| Formula | Case | Method | Remark | Result |
|---|---|---|---|---|
| the reaction Ni(PF3)4* → Ni(PF3)3* + PF3* on Al/Ni-terminated NiAl(110) precovered with 11.0 H per nm² | 1.64 nm² cell | r2SCAN+rVV10//rev-vdW-DF2 | the same calculation in rev-vdW-DF2 missed its lab check on clean surfaces' barriers | activation barrier from the adsorbed reactant 1.59 eV; energy of the transition state relative to the gas-phase reactant 0.97 eV; energy of the transition state less that on the clean surface, both relative to the gas -0.04 eV |
| reaction Ir(hfac)(CO)2* → Ir(CO)2* + hfac* on Ir(111) precovered with 4.3 C2H5 per nm² | 1.61 nm² cell, hfac: hexafluoroacetylacetonate | RPBE//rev-vdW-DF2 | the barrier may be too high, as the path starts above the reactants' lowest state; the reactant is unbound in this method, so this means little | activation barrier from the adsorbed reactant 3.01 eV |
| reaction Ru(cymene)(chd)* → Ru(cyclo[C(CH(CH3)2)CHCHC(CH2)CHCH])(chd)* + H* on Ru(0001) precovered with 5.0 O per nm² | 1.59 nm² cell, chd: 1,3-cyclohexadiene, cymene: p-cymene | optB88-vdW//rev-vdW-DF2 | the same calculation in rev-vdW-DF2 missed its lab check on clean surfaces' barriers | activation barrier from the adsorbed reactant 0.67 eV; energy of the transition state less that on the clean surface, both relative to the gas 0.31 eV |
| reaction Co(iPr-dad)2* → Co(iPr-dad)* + iPr-dad* on Co/Si-terminated CoSi(100) precovered with 20.5 Co per nm² | 1.56 nm² cell, iPr-dad: 1,4-diisopropyl-1,4-diazabutadiene | rev-vdW-DF2 | this method missed its lab check on clean surfaces' barriers; the barrier may be far too high, as the path may not begin at the reactant's lowest pose; the surface itself rearranges; DFT didn't follow the whole path | activation barrier from the adsorbed reactant 3.01 eV; energy of the transition state relative to the gas-phase reactant -1.56 eV |
| the reaction SiH3N(CH3)2* → SiH2N(CH3)2* + H* on Si-terminated tetragonal MoSi2(112) precovered with 16.9 Si per nm² | 1.24 nm² cell | r2SCAN+rVV10//rev-vdW-DF2 | the same calculation in rev-vdW-DF2 missed its lab check on clean surfaces' barriers; the surface itself rearranges; the layer has a lower arrangement that the search missed; the layer rearranges into a lower form than its reference | activation barrier from the adsorbed reactant 1.09 eV |
| reaction AlHI2* → AlI2* + H* on Al-terminated D023-ZrAl3(110) | - | r2SCAN+rVV10//rev-vdW-DF2 | the same calculation in rev-vdW-DF2 missed its lab check | activation barrier from the adsorbed reactant 0.38 eV; energy of the transition state relative to the gas-phase reactant -2.37 eV |
| reaction Al(CH3CH(CH2)CH3)3* → Al(CH3CH(CH2)CH3)2* + CH3CH(CH2)CH3* on Al/Sc-terminated Al3Sc(111) precovered with 2.5 (Cp) per nm² | lateral cell area: 2.03 nm² | r2SCAN+rVV10//rev-vdW-DF2 | the same calculation in rev-vdW-DF2 missed its lab check on clean surfaces' barriers; the surface itself rearranges | activation barrier from the adsorbed reactant 0.87 eV |
| surface reaction SiI2(a) → SiI(a) + I(a) on the Si termination of TaSi2(10-12) in the presence of 15.7 preadsorbed Si atoms per nm² | lateral cell area: 1.53 nm² | r2SCAN+rVV10//rev-vdW-DF2 | the same calculation in rev-vdW-DF2 missed its lab check on clean surfaces' barriers; the surface itself rearranges; the layer rearranges into a lower form than its reference; the barrier may be too high, as the path starts above the reactants' lowest state; counts from the reactant's rearranged layer; the top may be too high, as its layer is in a higher form than the reactant's; the layer is metastable | activation barrier from the adsorbed reactant 0.37 eV; reverse activation barrier from the separately adsorbed products 0.79 eV |